crystal & space group & system & theory & remark & result \\
\hline
(1 3 0) Zr₄CuO₂ surface & Cmcm & top layer Cu, then Zr & r²SCAN & - & outer atoms move out from slab middle (Cu) 0.04 Å \\
(1 0 0) Ba₆In₂O surface & Fm-3m & top layer Ba, then 2 In & r²SCAN & - & work function 2.3 eV \\
type-II clathrate Ge & - & Ge self-interstitial (Geᵢ) & r2SCAN with HSE06 band edges & further charges may be stable & transition level above valence band (+2/0) 1.08 eV; transition level below conduction band (+2/0) 0.34 eV \\
(1 0 0) Bi₁₂NiO₂₀ surface & I23 & top layer 2 O, then 4 Bi & r²SCAN & - & work function 5.2 eV \\
beta-Si₃N₄ & - & complex of a Ge-on-Si substitution and an O-on-N substitution (GeSi–ON) & r²SCAN & the host may rearrange around Ge_Si–O_N(-3); some electrons of Ge_Si–O_N(-3) may be the host's own; the host may rearrange around O_N(-1) & binding energy (positive if they attract) (Ge_Si(-2) + O_N(-1) → Ge_Si–O_N(-3)) 0.18 eV \\
(0 0 1) Li₅TaO₅ surface & C2/m & top layer half a layer of Li, then Li and O, from the bulk band edges & r²SCAN & - & electron affinity 0.2 eV \\
ScSb₁₋ₓAsₓ (x = 0.267) & Fm-3m & random alloy & r2SCAN+rVV10 & - & volume 24 Å³ per atom \\
Pb0.933Ru0.067Te & Fm-3m & random alloy & r2SCAN+rVV10 & - & volume 33 Å³ per atom \\